Computed values

Task: estimate the r2SCAN+rVV10 result for Hg2GeTe4 in No. 82.
Answer: frequency of the softest optical mode at the Brillouin-zone center 32 1/cm and max. Gamma-point phonon frequency (incl. LO/TO splitting) 238 1/cm

Q: What does PBEsol, from the Fermi surface give for WBiO3 in No. 221?
A: The average Drude plasma frequency is 5.55 eV.

Task: estimate the r2SCAN, from the optical spectrum result for Y7In3C2 in Cmmm.
Answer: intraband plasma frequency 1.59 eV

Q: What does PBEsol, quasi-harmonic to first order give for Ni3H4 in No. 221?
A: The orientationally averaged linear TEC α at room temperature (GGA-PBEsol) is 10.5 10⁻⁶/K, the average linear thermal expansion coefficient from 300 to 1000 K calculated with PBEsol is 15.8 10⁻⁶/K, the GGA-PBEsol mean Grüneisen coefficient at room temperature is 1.50 and the PBEsol temperature derivative of pressure at constant volume at room temperature is 5.51 MPa/K.

Task: estimate the DFT-PBEsol result for Zn2Cu3Ca in No. 191.
Answer: net spin moment 0.0 μB per atom

Q: What does DFT-r2SCAN give for IrPtBa2N2 in No. 123?
A: The formation energy per atom is -0.8 eV per atom.

Task: estimate the r2SCAN+rVV10 result for Cs2Mo3P3 in P-6m2.
Answer: highest plasma frequency ωp in any direction 2.68 eV and plasma frequency anisotropy ωp,max/ωp,mid 4.7

Q: What does DFT-r2SCAN give for RhIr in C2/m?
A: The cell volume per atom is 14 Å³ per atom.

Q: What does DFT-r2SCAN give for TlAl3B4O12 in No. 155?
A: The ρ_calc is 4.83 g/cm³, the formation energy ΔEcp relative to the most competing phases is -9 meV/atom and the cohesive energy per atom is 6.22 eV per atom.

Q: What does DFT-r2SCAN give for the (001) face of NaAlH4 (sodium alanate) in No. 88?
A: The ionization potential is 6.8 eV.

Task: estimate the r2SCAN+U result for FeF2 in Pbca.
Answer: ρ_calc 4.68 g/cm³ and formation energy ΔEcp relative to the most competing phases 54 meV/atom
In the lab, FeF2 (rutile, P42/mnm) shows a density of 4.28 g/cm³.

Q: What does r2SCAN+rVV10 give for ZnSeO4·H2O in C2/c?
A: The ρ_calc is 3.99 g/cm³, the formation energy ΔEcp relative to the most competing phases is -28 meV/atom and the cohesive energy per atom is 3.69 eV per atom.

Q: What does a calculation of effective masses (r2SCAN on HSE06's structure, without spin-orbit coupling) give for W2CuYO8 in No. 13?
A: The average hole effective mass (r2SCAN) is 4.93 m_0, the electron DOS mass is 4.12 m_0, the lightest principal electron mass is 1.95 m_0, the m*e along the heaviest axis is 6.35 m_0, the energy separation to the next conduction band at the CBM is 0.28 eV and the hole DOS mass is 4.28 m_0.

Task: estimate the DFT-r2SCAN result for Mn7CuSi13 in Cc.
Answer: net spin moment 0.0 μB per atom

Task: estimate the the learned potential PET-MAD, at its own relaxed structure and not DFT's result for Th2PbON in No. 119.
Answer: volume after relaxation with a machine learning potential 21.98 Å³ per atom, E_f (MLIP energies, MLIP-relaxed geometries) -2.171 eV per atom and MLIP energy above competing phases (MLIP-relaxed structures) -47 meV/atom

Q: What does DFT-r2SCAN give for Na6SnSb in P3m1?
A: The net transport spin polarization along the majority-spin direction is -9 %, the minimum plasma energy ħω_p over all directions is 0.31 eV, the ωp (maximum over directions) is 2.44 eV, the resistivity × mean free path (ρλ) is 47.6 10⁻¹⁶ Ω m², the resistivity–mean free path product along the most favorable axis is 32.5 10⁻¹⁶ Ω m² and the resistivity–mean free path product along the least favorable axis is 699.2 10⁻¹⁶ Ω m².

Q: What does DFT-r2SCAN give for AgLaO2 in No. 141?
A: The formation energy per atom is -2.3 eV per atom.

Task: estimate the Boltzmann equation in PET-MAD (on a structure that the potential relaxed and DFT didn't) result for AgLuO2 in No. 194 (temperature: 300).
Answer: phonon mean free path at 50% cumulative lattice thermal conductivity at room temperature (BTE, machine-learning potential) 91.5 nm

Q: What does r2SCAN+rVV10 give for CsNi2Se3 in R-3m?
A: The ρ_calc is 5.42 g/cm³, the formation energy ΔEcp relative to the most competing phases is 7 meV/atom and the cohesive energy per atom is 3.78 eV per atom.

Q: What does optB86b-vdW give for Ga2Ca2O2Se3 in No. 164?
A: The formation energy per atom is -1.8 eV per atom.

Q: What does HSE06+D3 give for SiAsH in No. 36?
A: The computed smallest valence-to-conduction band separation at the same k-point is 2.76 eV, the ρ_calc is 3.55 g/cm³ and the formation energy ΔEcp relative to the most competing phases is 27 meV/atom.

Q: What does r2SCAN+rVV10 give for CsSeCN (cesium selenocyanate) in No. 160?
A: The ρ_calc is 2.78 g/cm³ and the cohesive energy per atom is 4.37 eV per atom.

Task: estimate the DFT-r2SCAN result for TaSi in No. 63.
Answer: ρ_calc 11.48 g/cm³, formation energy ΔEcp relative to the most competing phases 139 meV/atom, cohesive energy per atom 6.75 eV per atom and total density of states (TDOS) at EF 0.47 per eV per atom

Q: What does Boltzmann equation in PET-MAD, on a structure that the potential relaxed and DFT didn't give for zircon-type tantalum borate (temperature: 300)?
A: The κC/(κP + κC) at room temperature (phonon BTE, ML potential) is 1 %, the 4-phonon scattering normalised by total scattering for heat-transporting modes at room temperature (phonon Boltzmann equation, MLFF) is 3 % and the phonon mean free path at 50% cumulative lattice thermal conductivity at room temperature (BTE, machine-learning potential) is 185.7 nm.